DFT results

normal spinel MgAl₂O₄, iron interstitial (Feᵢ) by DFT-r2SCAN (remark: a lower state may be missing) => on-site magnetic moment of Fe in the +2 charge state, integrated over the PAW sphere 3.54 μ_B, on-site magnetic moment of Fe in the +1 charge state, integrated over the PAW sphere 2.79 μ_B, on-site magnetic moment of Fe in the 0 charge state, integrated over the PAW sphere 1.91 μ_B, on-site magnetic moment of Fe in the -1 charge state, integrated over the PAW sphere 1.08 μ_B